Relaxed structures from a DFT study of a free-standing (001) film of 6 cation layers cut from monoclinic (P21/c) Hf0.5Zr0.5O2; Hf and Zr in alternate planes, 2×1 cell, bare, doped with 1 N for O and 1 F for O per 53 Å² cell

They can include metastable forms, forms that only their symmetry keeps from distorting, and reference structures, such as a clean host or a free molecule. Many lattices were held, and may come from another functional. Learned potentials proposed many of the starting structures, and made any amorphous part.

A film (1 F, 12 Hf, 1 N, 46 O and 12 Zr atoms), relaxed in r2SCAN+rVV10:
72
Lattice="10.2174 0 0 0 5.2076 0 0 0 29.4" pbc="T T F"
O 9.212 1.462 7.02
O 6.873 4.329 7.062
O 4.01 4.407 7.108
O 1.079 4.078 7.242
Zr 5.473 3.389 8.008
Hf 8.027 0.349 8.068
Zr 0.102 2.673 8.15
Hf 2.548 4.848 8.35
O 6.683 1.744 8.625
O 1.637 1.477 8.686
O 8.942 3.974 9.165
O 3.874 3.585 9.48
O 3.832 0.935 9.627
O 9.089 1.343 9.694
O 6.333 4.069 9.799
O 1.255 3.826 9.899
Hf 2.607 2.299 10.534
Hf 7.575 2.494 10.484
Zr 4.8 4.966 10.945
Zr 9.951 4.992 10.875
O 1.25 1.059 11.396
O 6.35 1.164 11.356
O 8.364 3.906 11.819
O 3.24 3.849 11.962
O 3.666 1.29 12.219
O 8.766 1.319 12.216
O 5.706 4.134 12.68
O 0.535 4.164 12.671
Hf 7.254 0.243 13.139
Hf 2.125 0.196 13.168
Zr 9.487 2.802 13.527
Zr 4.375 2.811 13.567
O 0.878 1.572 13.995
O 5.982 1.563 13.996
O 2.805 3.926 14.543
O 7.932 3.935 14.474
O 3.24 1.272 14.837
O 8.348 1.282 14.829
O 0.089 3.585 15.362
O 5.198 3.594 15.38
Hf 1.702 2.379 15.796
Hf 6.814 2.373 15.792
Zr 3.943 4.977 16.2
Zr 9.061 4.98 16.164
O 0.476 0.992 16.617
O 5.548 1.019 16.625
O 2.397 3.854 17.146
O 7.511 3.879 17.094
O 2.825 1.304 17.507
O 7.916 1.324 17.485
O 9.902 4.204 17.985
O 4.759 4.217 18.055
Hf 1.27 0.202 18.436
Hf 6.373 0.245 18.453
Zr 3.561 2.772 18.833
Zr 8.645 2.842 18.79
O 0.026 1.554 19.265
O 5.174 1.595 19.355
O 2.031 3.907 19.722
N 7.152 4.008 19.745
O 2.369 1.228 20.231
O 7.57 1.378 20.294
O 9.608 3.662 20.615
O 4.378 3.591 20.746
Hf 6.196 2.757 20.98
Hf 0.807 2.352 21.108
Zr 3.028 4.832 21.416
Zr 8.398 5.01 21.381
O 9.966 0.986 22.036
F 4.49 0.884 22.143
O 1.874 3.574 22.342
O 7.169 3.805 22.38

A film (1 F, 12 Hf, 1 N, 46 O and 12 Zr atoms), relaxed in r2SCAN+rVV10:
72
Lattice="10.2174 0 0 0 5.2076 0 0 0 29.4" pbc="T T F"
O 9.2 1.455 7.005
O 6.862 4.325 7.042
O 3.997 4.398 7.084
O 1.066 4.071 7.224
Zr 5.462 3.383 7.987
Hf 8.014 0.343 8.053
Zr 0.089 2.668 8.133
Hf 2.537 4.842 8.329
O 6.673 1.741 8.606
O 1.624 1.47 8.668
O 8.931 3.969 9.15
O 3.864 3.582 9.459
O 3.823 0.931 9.6
O 9.077 1.337 9.68
O 6.323 4.067 9.777
O 1.244 3.821 9.882
Hf 2.598 2.294 10.511
Hf 7.565 2.493 10.467
Zr 4.792 4.965 10.923
Zr 9.941 4.987 10.861
O 6.344 1.159 11.336
O 1.241 1.055 11.38
O 8.356 3.901 11.805
O 3.231 3.847 11.939
O 3.659 1.286 12.191
O 8.76 1.317 12.207
O 5.702 4.131 12.653
O 0.524 4.16 12.662
Hf 2.117 0.193 13.146
Hf 7.248 0.236 13.124
Zr 4.371 2.806 13.538
Zr 9.477 2.797 13.521
O 0.867 1.565 13.984
O 5.983 1.565 13.968
O 2.796 3.921 14.519
O 7.926 3.931 14.465
O 3.236 1.269 14.804
O 8.341 1.273 14.825
O 5.192 3.583 15.343
O 0.08 3.581 15.369
Hf 1.701 2.375 15.774
Hf 6.805 2.365 15.778
Zr 3.94 4.974 16.167
Zr 9.053 4.975 16.165
O 0.448 1.007 16.617
O 5.573 0.983 16.581
O 2.391 3.851 17.119
O 7.506 3.867 17.094
O 2.808 1.297 17.463
O 7.924 1.319 17.493
O 4.784 4.185 17.972
O 9.859 4.246 18.04
Hf 6.403 0.177 18.422
Hf 1.228 0.261 18.434
Zr 3.553 2.801 18.76
Zr 8.63 2.809 18.828
O 5.13 1.526 19.235
O 0.093 1.66 19.32
O 2.039 3.999 19.688
N 7.095 3.892 19.754
O 2.457 1.363 20.223
O 7.534 1.269 20.283
O 4.4 3.595 20.6
O 9.583 3.732 20.743
Hf 5.932 2.373 21.072
Hf 1.017 2.662 21.062
Zr 8.011 4.743 21.336
Zr 3.315 5.043 21.357
O 4.874 0.932 22.004
F 0.082 1.235 22.11
O 2.068 3.823 22.308
O 6.945 3.503 22.395

A film (1 F, 12 Hf, 1 N, 46 O and 12 Zr atoms), relaxed in r2SCAN+rVV10:
72
Lattice="10.2174 0 0 0 5.2076 0 0 0 29.3" pbc="T T F"
O 9.21 1.455 7.009
O 6.871 4.324 7.048
O 4.005 4.394 7.093
O 1.074 4.072 7.231
Zr 5.471 3.381 7.994
Hf 8.024 0.341 8.058
Zr 0.098 2.667 8.139
Hf 2.546 4.841 8.336
O 6.683 1.738 8.611
O 1.634 1.47 8.674
O 8.94 3.967 9.157
O 3.873 3.58 9.467
O 3.833 0.929 9.604
O 9.088 1.335 9.684
O 6.332 4.063 9.784
O 1.254 3.821 9.888
Hf 2.607 2.292 10.516
Hf 7.575 2.49 10.472
Zr 4.801 4.964 10.929
Zr 9.95 4.986 10.867
O 6.354 1.155 11.338
O 1.248 1.055 11.385
O 8.362 3.901 11.812
O 3.237 3.847 11.947
O 3.668 1.286 12.191
O 8.768 1.317 12.208
O 5.706 4.133 12.663
O 0.531 4.159 12.667
Hf 2.126 0.193 13.149
Hf 7.258 0.235 13.127
Zr 4.374 2.804 13.544
Zr 9.483 2.797 13.526
O 0.87 1.562 13.99
O 5.993 1.569 13.966
O 2.798 3.917 14.528
O 7.927 3.927 14.474
O 3.242 1.264 14.794
O 8.351 1.271 14.823
O 0.082 3.582 15.372
O 5.191 3.575 15.354
Hf 1.704 2.369 15.777
Hf 6.816 2.374 15.766
Zr 3.93 4.965 16.171
Zr 9.072 4.982 16.179
O 0.454 1.014 16.633
O 5.579 0.979 16.569
O 2.38 3.855 17.137
O 7.497 3.87 17.107
O 2.825 1.304 17.421
O 7.915 1.323 17.477
O 4.758 4.224 17.995
O 9.858 4.237 18.042
Hf 6.355 0.211 18.382
Hf 1.288 0.259 18.47
Zr 3.496 2.766 18.792
Zr 8.65 2.808 18.789
O 5.2 1.632 19.214
O 10.208 1.601 19.277
O 1.95 3.895 19.691
O 7.142 3.977 19.71
N 2.418 1.276 20.176
O 7.495 1.302 20.271
O 4.432 3.676 20.582
O 9.526 3.669 20.68
Hf 1.003 2.562 21.004
Hf 5.895 2.407 21.089
Zr 8.178 4.883 21.349
Zr 3.26 5.045 21.39
O 4.835 1.03 22.017
F 9.86 1.09 21.965
O 7.008 3.653 22.291
O 1.975 3.761 22.288

A film (1 F, 12 Hf, 1 N, 46 O and 12 Zr atoms), relaxed in r2SCAN+rVV10:
72
Lattice="10.2174 0 0 0 5.2076 0 0 0 29.4" pbc="T T F"
O 9.214 1.466 7.022
O 6.873 4.332 7.066
O 4.011 4.41 7.113
O 1.08 4.081 7.246
Zr 5.474 3.391 8.013
Hf 8.029 0.353 8.07
Zr 0.104 2.676 8.153
Hf 2.549 4.851 8.355
O 6.685 1.746 8.628
O 1.639 1.48 8.689
O 8.943 3.977 9.167
O 3.875 3.588 9.485
O 3.833 0.937 9.633
O 9.091 1.345 9.696
O 6.333 4.07 9.805
O 1.256 3.828 9.903
Hf 2.608 2.302 10.54
Hf 7.577 2.496 10.489
Zr 9.95 4.994 10.878
Zr 4.803 4.97 10.951
O 1.25 1.061 11.399
O 6.351 1.169 11.363
O 8.366 3.907 11.823
O 3.242 3.853 11.967
O 3.666 1.295 12.225
O 8.768 1.323 12.219
O 5.708 4.14 12.689
O 0.537 4.165 12.676
Hf 2.126 0.196 13.166
Hf 7.254 0.252 13.151
Zr 9.485 2.802 13.532
Zr 4.384 2.816 13.574
O 0.887 1.578 13.999
O 5.973 1.561 14.006
O 7.933 3.928 14.473
O 2.809 3.939 14.551
O 3.247 1.284 14.847
O 8.351 1.277 14.829
O 0.095 3.584 15.37
O 5.191 3.601 15.397
Hf 1.698 2.391 15.786
Hf 6.841 2.394 15.814
Zr 3.962 5.009 16.192
Zr 9.048 4.966 16.18
O 0.49 1.008 16.629
O 5.575 1.028 16.668
O 2.4 3.887 17.154
N 7.512 3.877 17.173
O 2.838 1.345 17.525
O 7.984 1.309 17.494
O 9.93 4.224 18.041
O 4.745 4.25 18.072
Hf 6.512 0.069 18.33
Hf 1.247 0.268 18.439
Zr 8.63 2.845 18.782
Zr 3.446 2.888 18.798
F 5.162 1.625 19.221
O 0.086 1.666 19.287
O 2.044 4.019 19.734
O 7.122 3.92 19.804
O 7.45 1.275 20.222
O 2.422 1.34 20.283
O 4.444 3.604 20.638
O 9.562 3.72 20.661
Hf 0.821 2.451 21.154
Hf 6.022 2.49 21.191
Zr 3.243 4.977 21.405
Zr 8.315 5 21.436
O 4.855 1.018 21.924
O 9.838 1.09 22.005
O 1.987 3.713 22.298
O 7.113 3.669 22.378

A film (1 F, 12 Hf, 1 N, 46 O and 12 Zr atoms), relaxed in r2SCAN+rVV10:
72
Lattice="10.2174 0 0 0 5.2076 0 0 0 29.3" pbc="T T F"
O 9.258 1.387 6.983
O 6.92 4.26 7.019
O 4.052 4.32 7.062
O 1.124 4.003 7.201
Hf 8.071 0.275 8.033
Zr 5.522 3.315 7.966
Zr 0.147 2.6 8.11
Hf 2.596 4.774 8.306
O 6.734 1.676 8.584
O 1.679 1.402 8.651
O 8.991 3.901 9.129
O 3.925 3.518 9.442
O 3.885 0.867 9.565
O 9.137 1.27 9.658
O 6.386 4.004 9.752
O 1.307 3.759 9.859
Hf 7.628 2.431 10.444
Hf 2.659 2.226 10.486
Zr 10.002 4.921 10.84
Zr 4.853 4.906 10.899
O 6.411 1.092 11.308
O 1.295 0.997 11.368
O 8.417 3.839 11.784
O 3.289 3.789 11.923
O 3.722 1.228 12.149
O 8.825 1.251 12.186
O 0.591 4.08 12.635
O 5.761 4.069 12.627
Hf 2.182 0.125 13.116
Hf 7.31 0.169 13.093
Zr 9.553 2.722 13.507
Zr 4.422 2.752 13.52
O 6.039 1.504 13.933
O 0.91 1.459 13.996
O 7.981 3.856 14.442
O 2.843 3.857 14.518
O 3.303 1.203 14.724
O 8.39 1.2 14.796
O 5.243 3.514 15.326
O 0.134 3.512 15.352
Hf 6.851 2.315 15.717
Hf 1.779 2.272 15.775
Zr 9.117 4.907 16.127
Zr 3.964 4.96 16.147
O 5.659 0.905 16.548
O 0.447 0.958 16.631
O 2.391 3.833 17.111
O 7.539 3.807 17.086
N 2.891 1.256 17.407
O 7.967 1.261 17.483
O 4.812 4.144 17.972
O 9.919 4.124 17.988
Hf 1.437 0.082 18.307
Hf 6.388 0.165 18.377
Zr 3.574 2.703 18.731
Zr 8.598 2.81 18.728
F 0.065 1.497 19.197
O 5.244 1.568 19.249
O 2.074 3.84 19.707
O 7.193 3.933 19.669
O 2.365 1.199 20.187
O 7.578 1.258 20.241
O 9.608 3.542 20.565
O 4.515 3.627 20.631
Hf 0.953 2.428 21.146
Hf 5.989 2.367 21.116
Zr 3.266 4.916 21.371
Zr 8.407 4.907 21.351
O 10.002 0.962 21.887
O 4.776 1.008 21.958
O 7.159 3.639 22.245
O 2.044 3.612 22.317

A film (1 F, 12 Hf, 1 N, 46 O and 12 Zr atoms), relaxed in r2SCAN+rVV10:
72
Lattice="10.2174 0 0 0 5.2076 0 0 0 29.3" pbc="T T F"
O 9.204 1.461 6.992
O 6.865 4.33 7.031
O 4.002 4.409 7.079
O 1.072 4.076 7.214
Hf 8.017 0.349 8.04
Zr 5.465 3.389 7.978
Zr 0.093 2.673 8.121
Hf 2.54 4.848 8.322
O 6.676 1.747 8.595
O 1.625 1.476 8.662
O 8.934 3.975 9.136
O 3.867 3.586 9.451
O 3.823 0.936 9.595
O 9.081 1.343 9.666
O 6.326 4.073 9.767
O 1.247 3.828 9.872
Hf 2.598 2.3 10.505
Hf 7.57 2.499 10.455
Zr 9.943 4.994 10.848
Zr 4.796 4.971 10.914
O 6.345 1.168 11.323
O 1.239 1.065 11.375
O 8.36 3.909 11.79
O 3.233 3.853 11.931
O 3.658 1.293 12.185
O 8.761 1.325 12.19
O 5.701 4.142 12.649
O 0.532 4.16 12.645
Hf 2.12 0.193 13.134
Hf 7.246 0.254 13.116
Zr 4.376 2.812 13.531
Zr 9.478 2.803 13.504
O 0.868 1.563 13.984
O 5.971 1.568 13.958
O 7.926 3.933 14.438
O 2.802 3.934 14.515
O 3.236 1.283 14.797
O 8.345 1.28 14.804
O 0.082 3.584 15.349
O 5.189 3.6 15.346
Hf 1.681 2.379 15.754
Hf 6.841 2.412 15.774
Zr 3.979 5.012 16.133
Zr 9.023 4.972 16.162
O 0.482 1.007 16.642
O 5.574 1.032 16.594
O 2.388 3.901 17.114
N 7.489 3.898 17.139
O 2.846 1.337 17.455
O 7.963 1.32 17.476
O 9.937 4.193 18.014
O 4.726 4.274 18.021
Hf 1.365 0.113 18.336
Hf 6.417 0.197 18.373
Zr 8.513 2.907 18.706
Zr 3.59 2.797 18.776
F 0.045 1.59 19.175
O 5.202 1.647 19.245
O 2.041 3.885 19.706
O 7.105 3.982 19.756
O 2.317 1.238 20.166
O 7.527 1.293 20.231
O 4.441 3.65 20.65
O 9.562 3.628 20.574
Hf 5.959 2.415 21.12
Hf 0.885 2.478 21.133
Zr 8.337 4.947 21.38
Zr 3.211 4.972 21.381
O 9.946 1.025 21.883
O 4.734 1.038 21.952
O 1.98 3.663 22.308
O 7.117 3.654 22.291

A film (1 F, 12 Hf, 1 N, 46 O and 12 Zr atoms), relaxed in r2SCAN+rVV10:
72
Lattice="10.2174 0 0 0 5.2076 0 0 0 29.3" pbc="T T F"
O 9.217 1.481 7.004
O 6.878 4.34 7.057
O 4.02 4.425 7.107
O 1.087 4.092 7.231
Zr 5.48 3.401 8.008
Hf 8.034 0.366 8.053
Zr 0.106 2.69 8.137
Hf 2.554 4.861 8.344
O 6.686 1.752 8.621
O 1.639 1.49 8.678
O 8.948 3.993 9.149
O 3.876 3.592 9.474
O 3.828 0.94 9.63
O 9.092 1.358 9.679
O 6.334 4.076 9.803
O 1.257 3.839 9.888
Hf 2.604 2.313 10.523
Hf 7.575 2.493 10.489
Zr 4.809 4.977 10.944
Zr 9.945 5.006 10.858
O 1.25 1.071 11.39
O 6.324 1.193 11.359
O 8.359 3.934 11.799
O 3.241 3.852 11.955
O 3.661 1.297 12.22
O 8.755 1.348 12.197
O 0.54 4.17 12.648
O 5.691 4.146 12.696
Hf 2.112 0.193 13.139
Hf 7.278 0.237 13.155
Zr 4.387 2.798 13.547
Zr 9.466 2.836 13.524
O 0.886 1.563 13.998
O 5.981 1.552 14.042
O 2.804 3.907 14.534
N 7.933 3.946 14.518
O 3.254 1.246 14.839
O 8.401 1.307 14.819
O 0.142 3.615 15.374
O 5.159 3.573 15.417
Hf 6.931 2.54 15.666
Hf 1.677 2.348 15.763
Zr 9.041 4.979 16.128
Zr 3.846 4.926 16.159
O 0.47 0.991 16.63
F 5.553 0.998 16.577
O 2.384 3.837 17.138
O 7.477 3.926 17.176
O 2.841 1.29 17.493
O 7.85 1.353 17.46
O 9.87 4.207 18.018
O 4.755 4.289 18.015
Hf 1.256 0.217 18.438
Hf 6.43 0.179 18.491
Zr 3.544 2.819 18.791
Zr 8.647 2.809 18.786
O 5.212 1.653 19.184
O 0.04 1.599 19.264
O 7.151 3.932 19.737
O 2.046 3.955 19.706
O 7.491 1.237 20.239
O 2.383 1.28 20.232
O 4.446 3.638 20.623
O 9.555 3.646 20.637
Hf 0.823 2.392 21.136
Hf 5.939 2.393 21.118
Zr 3.191 4.937 21.39
Zr 8.321 4.933 21.435
O 4.773 1.001 21.94
O 9.879 1.011 21.995
O 1.969 3.64 22.285
O 7.087 3.617 22.296

A film (1 F, 12 Hf, 1 N, 46 O and 12 Zr atoms), relaxed in r2SCAN+rVV10:
72
Lattice="10.2174 0 0 0 5.2076 0 0 0 29.3" pbc="T T F"
O 9.214 1.458 7.005
O 4.009 4.342 7.12
O 6.873 4.301 7.095
O 1.062 4.093 7.255
Zr 5.479 3.356 8.047
Hf 8.053 0.329 8.065
Zr 0.111 2.656 8.145
Hf 2.557 4.833 8.355
O 1.676 1.484 8.657
O 6.701 1.707 8.651
O 8.942 3.939 9.187
O 3.889 3.587 9.507
O 3.858 0.926 9.622
O 9.119 1.313 9.663
O 6.339 4.034 9.845
O 1.268 3.81 9.891
Hf 2.617 2.287 10.516
Hf 7.604 2.453 10.492
Zr 9.96 4.961 10.889
Zr 4.818 4.97 10.97
O 1.258 1.042 11.362
O 6.352 1.169 11.417
O 8.335 3.884 11.86
O 3.211 3.874 11.963
O 8.796 1.293 12.136
O 3.655 1.315 12.213
O 5.671 4.126 12.726
O 0.499 4.183 12.689
Hf 7.347 0.171 13.121
Hf 2.08 0.213 13.153
Zr 9.423 2.726 13.588
Zr 4.25 2.872 13.557
F 5.836 1.458 13.964
O 0.892 1.606 13.984
O 7.872 3.887 14.495
O 2.768 3.962 14.538
O 3.239 1.299 14.829
N 8.253 1.261 14.757
O 5.162 3.53 15.349
O 0.059 3.586 15.384
Hf 1.683 2.391 15.81
Hf 6.869 2.403 15.842
Zr 9.029 5.028 16.133
Zr 3.958 4.991 16.193
O 0.472 0.996 16.604
O 5.6 0.973 16.567
O 2.394 3.872 17.139
O 7.506 3.893 17.13
O 2.822 1.321 17.494
O 7.922 1.351 17.512
O 4.771 4.24 18.013
O 9.866 4.263 18.037
Hf 1.258 0.238 18.448
Hf 6.379 0.243 18.446
Zr 3.523 2.834 18.81
Zr 8.657 2.857 18.818
O 5.172 1.647 19.239
O 0.071 1.656 19.258
O 2.043 3.991 19.717
O 7.153 3.993 19.713
O 2.392 1.316 20.248
O 7.493 1.312 20.253
O 4.448 3.685 20.625
O 9.554 3.684 20.653
Hf 0.828 2.434 21.147
Hf 5.935 2.436 21.136
Zr 3.206 4.982 21.41
Zr 8.308 4.987 21.42
O 4.773 1.052 21.979
O 9.88 1.051 21.99
O 1.981 3.681 22.295
O 7.075 3.683 22.293

A film (1 F, 12 Hf, 1 N, 46 O and 12 Zr atoms), relaxed in r2SCAN+rVV10:
72
Lattice="10.2174 0 0 0 5.2076 0 0 0 29.3" pbc="T T F"
O 9.219 1.477 6.996
O 6.873 4.32 7.09
O 4.015 4.38 7.115
O 1.066 4.107 7.247
Zr 5.479 3.373 8.037
Hf 8.053 0.352 8.053
Zr 0.11 2.677 8.14
Hf 2.557 4.848 8.35
O 6.702 1.728 8.631
O 1.671 1.498 8.652
O 8.935 3.961 9.176
O 3.878 3.585 9.488
O 3.841 0.925 9.64
O 9.12 1.331 9.661
O 6.328 4.037 9.847
O 1.252 3.821 9.89
Hf 2.599 2.3 10.513
Hf 7.607 2.475 10.492
Zr 9.94 4.981 10.884
Zr 4.819 4.968 10.964
O 1.257 1.042 11.369
O 6.336 1.188 11.375
O 8.34 3.911 11.851
O 3.222 3.843 11.95
O 8.766 1.338 12.144
O 3.65 1.298 12.223
O 0.527 4.186 12.68
O 5.637 4.212 12.785
Hf 2.097 0.196 13.155
Hf 7.28 0.283 13.179
Zr 4.339 2.792 13.511
Zr 9.435 2.772 13.546
O 0.939 1.641 13.963
O 5.957 1.636 14.007
O 7.877 3.904 14.502
O 2.909 4.008 14.575
N 8.399 1.26 14.794
O 3.263 1.368 14.871
O 0.11 3.637 15.343
F 5.229 3.622 15.437
Hf 6.957 2.32 15.772
Hf 1.675 2.43 15.788
Zr 9.053 5.006 16.146
Zr 3.879 5.118 16.259
O 0.512 1.01 16.617
O 5.596 0.992 16.59
O 7.517 3.865 17.127
O 2.392 3.883 17.158
O 2.845 1.319 17.519
O 7.941 1.319 17.514
O 4.773 4.241 17.998
O 9.887 4.247 18.041
Hf 6.385 0.242 18.443
Hf 1.243 0.248 18.469
Zr 3.537 2.856 18.83
Zr 8.641 2.856 18.811
O 5.171 1.643 19.252
O 0.059 1.657 19.275
O 2.052 4.005 19.731
O 7.151 3.995 19.716
O 2.386 1.329 20.265
O 7.495 1.318 20.253
O 4.455 3.699 20.63
O 9.557 3.7 20.648
Hf 5.939 2.441 21.141
Hf 0.822 2.447 21.158
Zr 3.206 4.995 21.421
Zr 8.311 4.996 21.423
O 4.774 1.063 21.99
O 9.874 1.066 22.003
O 1.979 3.696 22.304
O 7.08 3.69 22.296
